[HSE06-D3(BJ)//r2SCAN+rVV10 with a CCSD(T) cluster correction] single-silanol-terminated (101) surface of α-cristobalite SiO2 with a hydroxyl density of 4.9 nm⁻², etch step (*NH)SiF3 + HF(g) → *NH2 + SiF4(g) (HF breaking the last Si-N back bond), 1.63 nm² cell (remark: r2SCAN+rVV10 missed its lab check on barriers; the reference surface relaxed to a lower form; the saddle covers only part of the step): ΔE‡ relative to the adsorbed reactants = 1.07 eV, barrier height relative to the separated reactants = 0.52 eV, E(TS) − E(adsorbed products) = 1.21 eV
[r2SCAN] O vacancy near the interface of SiO2 deposited on the polar faces of Al0.25Ga0.75N, 5.6 Å into the amorphous SiO2 from interface 1, the metal face, (0001), of Al0.25Ga0.75N against SiO2, at a site bonded to 2 Si, Fermi level at the VBM of Al0.25Ga0.75N, against O2 molecules (remark: one site in one model; not converged with the cell's size; not checked against measurements): formation energy, charge state +2 = 1.96 eV, formation energy, charge state +1 = 4.13 eV
[r2SCAN] V2AlC (space group P6_3/mmc, hexagonal), substitutional Ge impurity at the C site: Ge magnetic moment = 0 μB, relaxation volume = 16.1 Å^3, closest Ge-V contact = 2.24 Å
[HSE06 on r2SCAN geometries (VASP)] BP (space group F-43m, cubic), Ca replacing B at the coherent twin interface with (111) twin plane, a rotation twin, charge -1 (remark: not checked against measurements; uncertain by about 0.005 eV from the potential step across the fault): dopant segregation energy at the site closest to the fault plane, taken from the side of the polar fault with the lower dopant energy, negative values meaning segregation is favored = -0.038 eV, dopant segregation energy at the most favorable site near the fault, taken from the side of the polar fault with the lower dopant energy, negative values meaning segregation is favored = -0.493 eV
[rev-vdW-DF2//r2SCAN+rVV10] aminated monoclinic HfO2(001), with 3.8 bridging NH2 and 3.8 bridging OH per nm², reaction N-H* + MoO2Cl2 → N-MoO2Cl* + HCl (first ligand exchange), 1.06 nm² cell (remark: r2SCAN+rVV10 missed its lab check on barriers; a higher saddle may lie on the way; a lower path may exist; the path ends above the lowest product, and the step's own rise may be far lower): overall kinetic barrier for reaction and desorption (largest cumulative climb between any state and a later one) = 1.81 eV
[HSE06] hexagonal GaN, substitutional Ca impurity at the Ga site, charge 0, spin 1/2, about Cs symmetry, nucleus: Ca with 4 N at 2.20 to 2.26 Å, part of the defect, 2.26 Å from the atom with the most spin (remark: the isotropic part lacks core polarization): principal ⁴³Ca hyperfine coupling smallest in magnitude = -5.18 MHz, intermediate-magnitude principal value of the ⁴³Ca hyperfine tensor = -5.22 MHz, ⁴³Ca hyperfine tensor eigenvalue of largest absolute value = -26.0 MHz
[r2SCAN] Pca2₁ HfO2 with 6.25% Sc on cation sites, compensated by vacancies on 1.56% of O sites, clamped to the polar phase's (111) plane at +2% biaxial strain, in its own lowest orientation, one quasi-random Hf30Sc2O63 cell (remark: not checked against measurements): film energy relative to the polar orthorhombic phase (Pca2_1) film = 0.0 meV per formula unit
[HSE06 on r2SCAN geometries] amorphous mixed oxide of indium, gallium and zinc in the atomic proportions 3:2:1, O atom (bonded to 3 In and 1 Ga; 3.96 Å from the defect) at an O vacancy (charge 0; the missing O was bonded to 3 In; nearest metals In at 1.9 Å, In at 1.9 Å, In at 2.5 Å, In at 3.0 Å and Ga at 3.4 Å) (remark: such values missed their lab check; a learned potential made the glass): oxygen-17 quadrupolar coupling C_Q = 3.48 MHz
[DD-RSH-CAM] InAl7N8 (space group Cm), Na on Al's site, an ordered alloy, on the 2a site with 4 N neighbours at a mean 1.91 Å (remark: a further charge may be stable): lowest stable charge state = -2 e
[r2SCAN ΔSCF on r2SCAN+rVV10 geometries] clean m-ZrO2(-111), O atom (bonded to O, and to O of the surface) of intact adsorbed O3, coverage 0.75 per nm² (remark: not checked against measurements; less sure, as electrons probably drifted into a level that the hole pulls down): chemical shift ΔEb of the oxygen 1s binding energy relative to oxygen bonded to oxygen in O3 vapour = -1.82 eV, final-state contribution ΔE_final to the O 1s BE shift from O bonded to a neighboring O in gaseous O3 = -2.67 eV
[r2SCAN on r2SCAN+rVV10 geometries] hydroxylated α-Al2O3(0001), with 15.3 bridging OH per nm², C atom (in a molecule with no bond to the surface; bonded to 3 H and Si; one of 2 alike) of intact adsorbed SiMe2(NMe2)2, coverage 0.73 per nm²: C Bader charge (ground state) = -0.78 e, Bader charge of C with the core hole (hole charge included) = -1.44 e, adsorbate's uptake of Bader electrons in response to core ionisation (overstates the charge transfer) = 0.07, range (max − min) of C 1s shifts over like atoms in the initial-state approximation = 0.11 eV
[HSE06] HfZrO4 (space group Pc, monoclinic), substitutional Ag impurity at the Hf site, polar orthorhombic phase, Hf and Zr in alternate (001) planes, charge -2, spin 1/2, about C1 symmetry, nucleus: O with 2 Zr at 2.12 to 2.19 Å, 1 Hf at 2.19 Å and 1 Ag at 2.21 Å, 2.21 Å from the atom with the most spin (remark: the sign means little, as η is near 1): ¹⁷O quadrupolar coupling constant CQ = 1.29 MHz, EFG asymmetry parameter η = 0.94
[LDA] a bilayer of GaSe-type In2SeTe (Se-In-In-Te from the bottom) on GaSe-type In2SeTe (Te-In-In-Se from the bottom) in AbbA CbbC stacking, sites lettered from the bottom, anions in capitals (remark: not checked against measurements): valence band maximum with respect to the top-surface vacuum level = -5.302 eV, conduction band minimum relative to the top vacuum level = -4.550 eV
[HSE06 on r2SCAN geometries] amorphous mixed oxide of indium, gallium and zinc in the atomic proportions 1:4:1, O atom (bonded to 1 In and 3 Ga; 3.50 Å from the defect) at an O vacancy holding two H (charge +2; as one H on metal and a hydroxyl; the missing O was bonded to 2 Ga and 1 Zn; nearest metals Ga at 1.8 Å, Ga at 1.9 Å, Zn at 2.6 Å, Ga at 2.9 Å and Ga at 3.7 Å) (remark: such values missed their lab check; a learned potential made the glass): oxygen-17 quadrupolar coupling C_Q = 2.59 MHz
[HISS] InGaZnO4 (space group P2/m, monoclinic), substitutional Al impurity at the Ga site paired with F in an interstitial position, with its cations ordered, net spin 2 μB at charge +1 and 1 μB at charge 0 (remark: the same atoms are lower as another defect; this method missed its lab check): (+/0) level relative to the valence band maximum = 0.92 eV, donor ionization energy (+/0) = 3.13 eV
[RPBE//rev-vdW-DF2] the reaction SiH3CH3* → CH3* + SiH3* on Si-terminated NbSi2(10-12) precovered with 16.3 F per nm², 1.53 nm² cell (remark: the surface itself rearranges; it may split as it lands; the layer has a lower arrangement that the search missed; the layer rearranges into a higher form than its reference, and a lower one may exist; may include a further rebuilding of the surface; a lower path, on which other bonds change too, may exist; the reactant is unbound in this method, so this means little): activation barrier relative to the adsorbed reactant = 5.04 eV
[r2SCAN] amorphous In-Ga oxide (In:Ga = 1:2), O atom (bonded to 2 In and 1 Ga; 2.88 Å from the defect) at an O vacancy holding one H (charge +1; as H on metal; the missing O was bonded to 1 In and 2 Ga; nearest metals Ga at 1.9 Å, In at 2.2 Å, Ga at 2.3 Å, Ga at 3.1 Å and Ga at 3.7 Å) (remark: not checked against measurements; a learned potential made the glass; without the cell's charged background, about 0.2 eV higher per unit of positive charge; with the core hole its sign may differ): O 1s BE shift (initial state only) vs. mean O BE of the defect-free film = 0.54 eV, O 1s BE shift (initial state only, same atom, defective minus pristine) = 0.23 eV
[PBEsol ΔSCF on r2SCAN+rVV10 geometries] bare Mo(110), surface Mo atom (bonded to 10 Mo, and to N, C and Co of the adsorbate; 0.2 Å above the adsorbate-free surface's top heavy atom; one of 2 alike) beside intact adsorbed Co(CO)3(NO), coverage 0.89 per nm² (remark: its lab check passed, but had no case like this): Mo 3d5/2 core-level binding energy (CLBE, Fermi-level reference, aligned to one measured peak) = 227.97 eV, Mo 3d5/2 binding energy shift relative to the substrate peak = 0.07 eV
[finite-field PBEsol] (110)-oriented silicon with hydrogen surface termination outside the reaction site, those unreacted Si-H bonds that were held in place (6 per cell) around the step SnCl4(g) → SnCl3* + Cl* (at two bonded surface atoms (bare Si and bare Si)), 1.3 nm² cell (remark: not checked against measurements; each bond is taken as a local mode): total integrated IR intensity of their stretching bands before the step (out-of-plane polarization) = 42 km/mol
[r2SCAN with HSE06 band edges] rhombohedral LaAlO3 (space group R-3c), interstitial Pd, in the growth that favours it most, with chemical potentials relative to the elements of 0 eV for Pd (remark: a lower state may be missing; an unsure finite-size correction; not checked against measurements): formation energy in the +4 charge state with the Fermi level at the valence band maximum = 2.33 eV
[harmonic transition-state theory on r2SCAN+rVV10//rev-vdW-DF2] SiH2I2* → SiH2I* + I* on the Si-terminated CoSi2(111) surface with 6.3 CH2CHCH2/nm² preadsorbed, 1.12 nm² cell (remark: the same calculation in rev-vdW-DF2 missed its lab check on clean surfaces' barriers; the surface itself rearranges; the search may have missed a lower arrangement of the layer; a lower path may have been missed; no saddle, and the path may rise further): log10 of the forward rate coefficient in s⁻¹ at 200 °C = -9.9, log10 of the forward rate coefficient in s⁻¹ at 300 °C = -5.7, log10 of the forward rate coefficient in s⁻¹ at 400 °C = -2.8, log10 of the reactive sticking coefficient at 300 °C, neglecting site blocking by the layer = -18.8
[r2SCAN] h-BN (space group P63/mmc), O on N's site next to interstitial H, at the measured lattice, charge +1, Cs symmetry, local vibrational mode: the only one, mainly a stretch of B-H: fraction of the mode's kinetic energy localized on the defect's H atom = 0.84, kinetic energy distribution (KED) fraction for one boron atom 1.32 Å from the defect's hydrogen = 0.03, angle of the mode eigenvector to the crystallographic c axis at the defect's hydrogen atom = 1 degrees
[r2SCAN] 4H-SiC (space group P6_3mc, hexagonal), substitutional O impurity at the C site paired with a vacant C site, on the hexagonal site of C and the quasi-cubic site of C, net spin 1 μB at charge +1 and 0 μB at charge 0 (remark: such values missed their lab check): spectral width of the emission at T = 0 K (e⁻ capture, initial q = +1) = 0.40 eV, PL FWHM (0 K, hole capture, initial charge 0) = 0.37 eV
[r2SCAN] interstitial Sc atom in a-SiC:H with 42% H, charge 0, mean over cells' lowest sites (remark: not checked against measurements; the glass is a bond-switching model; charge or spin leaves the guest in some cells): heat of solution relative to bulk Sc = 0.22 eV, solution energy relative to an isolated Sc atom = -3.79 eV